Calculated properties

Task: estimate the r2SCAN result for interstitial hydrogen in amorphous indium gallium zinc oxide (In:Ga:Zn = 5:1:6) (162-atom sample no. 7, Fermi level at the conduction band minimum, against ½H2) (remark: a learned potential made the glass; not checked against measurements; the trap may ionise in a larger cell; includes a lasting rearrangement of the glass).
Answer: formation energy at the most stable site (charge -1, as a hydroxyl beside two trapped electrons) -0.01 eV

Task: estimate the HSE06 result for O-vacancy defect in a-InGaZnO4 cooled at 270 K ps⁻¹ (168-atom sample no. 8, Fermi level at the conduction band minimum, against ½O2) (remark: a learned potential made the glass; not checked against measurements).
Answer: formation energy at the most stable site (charge 0) 2.41 eV

Q: What does HSE06 (relaxed in HSE06) give for an O vacancy in amorphous In-Ga-Zn oxide (In:Ga:Zn = 4:1:1) (174-atom sample no. 7, Fermi level at the conduction band minimum, against ½O2) (remark: a learned potential made the glass; not checked against measurements; corrected for the glass's own relaxation)?
A: The formation energy at the most stable site (charge 0) is 2.45 eV.

Q: What does HSE06 give for vacant O site in amorphous Ga2O3 (180-atom sample no. 1, Fermi level at the conduction band minimum, against ½O2) (remark: a learned potential made the glass; not checked against measurements)?
A: The formation energy at the most stable site (charge +2) is 3.69 eV and the formation energy at the most stable site (charge 0) is 3.09 eV.

Task: estimate the DD-PBE0 result for hydrogen interstitial (H_i) in amorphous Ga-Zn oxide with Ga:Zn = 2:1 (168-atom sample no. 3, Fermi level at the conduction band minimum, against ½H2) (remark: a learned potential made the glass; not checked against measurements; includes a lasting rearrangement of the glass).
Answer: formation energy at the most stable site (charge -1, as a hydroxyl beside two trapped electrons) -0.62 eV

Task: estimate the HISS result for an O vacancy in amorphous In-Ga-Zn oxide (In:Ga:Zn = 10:1:1) (177-atom sample no. 4, Fermi level at the conduction band minimum, against ½O2) (remark: a learned potential made the glass; not checked against measurements).
Answer: formation energy at the most stable site (charge +2) 2.02 eV

Task: estimate the HISS result for hydrogen interstitial (H_i) in amorphous Ga-Zn oxide with Ga:Zn = 1:5 (150-atom sample no. 1, Fermi level at the conduction band minimum, against ½H2) (remark: a learned potential made the glass; not checked against measurements; includes a lasting rearrangement of the glass).
Answer: formation energy at the most stable site (charge -1, as a hydroxyl beside two trapped electrons) -0.53 eV

Q: What does DD-PBE0 give for interstitial H in amorphous In-Ga-Zn oxide (In:Ga:Zn = 3:1:2) (168-atom sample no. 7, Fermi level at the conduction band minimum, against ½H2) (remark: a learned potential made the glass; not checked against measurements)?
A: The formation energy at the most stable site (charge +1) is -0.99 eV and the formation energy at the most stable site (charge -1, counting only the hydride at -1) is 0.13 eV.

Task: estimate the r2SCAN result for oxygen vacancy in 4:2:3 amorphous In-Ga-Zn oxide (In:Ga:Zn cation ratio) (mean over samples, Fermi level at the conduction band minimum, against ½O2) (remark: a learned potential made the glass; not checked against measurements).
Answer: formation energy at the most stable site (charge +2) 1.73 eV and formation energy at the most stable site (charge 0) 2.63 eV

Task: estimate the HSE06 result for oxygen vacancy in 2:1:2 amorphous In-Ga-Zn oxide (In:Ga:Zn cation ratio) (161-atom sample no. 5, Fermi level at the conduction band minimum, against ½O2) (remark: a learned potential made the glass; not checked against measurements; corrected for the glass's own relaxation).
Answer: formation energy at the most stable site (charge +2) 1.70 eV

Q: What does HSE06 (relaxed in HSE06) give for vacant O site in amorphous In2O3 (mean over samples, Fermi level at the conduction band minimum, against ½O2) (remark: a learned potential made the glass; not checked against measurements)?
A: The formation energy at the most stable site (charge +2) is 1.09 eV and the formation energy at the most stable site (charge 0) is 2.24 eV.

Task: estimate the HSE06 result for interstitial hydrogen in amorphous indium gallium zinc oxide (In:Ga:Zn = 2:1:3) (162-atom sample no. 7, Fermi level at the conduction band minimum, against ½H2) (remark: a learned potential made the glass; not checked against measurements).
Answer: formation energy at the most stable site (charge +1) -1.02 eV and formation energy at the most stable site (charge -1, counting only the hydride at -1) 0.79 eV